Simulation summary

When Fe2PdPt in P4/mmm is calculated with PBEsol, the phonon contribution to the resistivity at room temperature along the best-conducting axis is 3.32 μΩ cm, the mean spin polarization of the phonon-limited electrical conductivity is 83 %, the magnitude of the average transport spin polarization (electron–phonon scattering only) is 83 % and the highest spin polarisation of the phonon-limited conductivity along any direction is 84 %.